ωB97M-V//r²SCAN+rVV10 run on SiCl2 adsorbed on clean Ge(100)-(2×2), primitive cell, buckled dimers, molecular adsorption, coverage 0.78 nm⁻² (remark: the same calculation in r2SCAN+rVV10 missed its lab check) finished: adsorbate binding energy Eb (more negative = stronger binding) = -1.86 eV